| compound | symmetry | method | remark | result |
|---|---|---|---|---|
| Sr3RhO5 | Pnnm, No. 58 | r2SCAN | the magnetic order is undecided | largest atomic magnetic moment 0.51 Bohr magnetons; Js 0.09 T; absolute value of the spin polarization at EF 100 %; magnetic energy difference ΔE = E_other − EFM (lowest-energy other order) 0.0 meV per magnetic atom |
| LiAgF4 | C2/m, No. 12 | r2SCAN | - | calculated minimum direct band gap 1.60 eV |
| Nb3Pd | Pm-3n, No. 223 | r2SCAN | - | calculated band-gap energy 0.00 eV |
| SnTa2O6 | C2/c | r2SCAN | - | crystallographic density Dx 8.19 g/cm3; energy above the convex hull of competing phases -31 meV per atom; cohesive energy of the solid 6.73 eV/atom |